First-principles data

* (010)-oriented PZT 50/50 surface in No. 38, 16.0 Å slab: GGA-PBEsol ionisation energy 5.5 eV
* (110)-oriented Ba2S3 surface in No. 109, 8.3 Å slab: LDA ionisation energy 4.6 eV
* (001)-oriented scheelite-type rubidium pertechnetate surface in No. 88, 9.8 Å slab: GGA-PBE ionisation energy 7.2 eV
* (001)-oriented cadmium hafnate surface in No. 12, 21.2 Å slab: GGA-PBE ionisation energy 6.2 eV
* (11-20)-oriented sodium bismuth sulfide surface in No. 166, 12.0 Å slab: HSE ionisation energy 5.3 eV
* (110)-oriented pyrite-type zinc diselenide surface in No. 205, 9.0 Å slab: GGA-PBE ionisation energy 5.2 eV
* Ge2S3Se, sheet: GGA-PBE (remark: doubtful) ionisation energy 6.1 eV
* PbTe, (010) film, about 8 Å thick, with S for the outermost Te: WC ionisation energy 4.8 eV
* (11-20)-oriented YAlN2 surface in No. 160, 3.4 Å slab: GGA-PBEsol ionisation energy 3.3 eV
* (10-10)-oriented TiSiC2 surface in No. 186, 8.3 Å slab: GGA-PBE ionisation energy 3.3 eV
* (010)-oriented Rb2Pd3Se4 surface in No. 70, 5.5 Å slab: r²SCAN ionisation energy 3.5 eV
* Hf3ZrSe5S3, 2D form: rev-vdW-DF2 ionisation energy 6.0 eV
* Al2GeSiO7 in Cm, (010) surface, 11.8 Å film: PBE0@PBE ionisation energy 8.8 eV
* (010)-oriented InGa2N3 surface in No. 44, 20.0 Å slab: GGA-PBE ionisation energy 5.8 eV
* cobalt chloride, V_Co^0 defect in a sheet, 36-atom supercell: GGA-PBE ionisation energy 6.6 eV
* Ga2AlSb3 in P3m1, (11-20) surface, 8.8 Å film: HSE06@PBE ionisation energy 5.0 eV